{"formula": "ordered CdSe0.25Te0.75", "sg": "Pm", "xc": "PBEsol", "shortest distance from Cd to another atom [Å]": 2.646}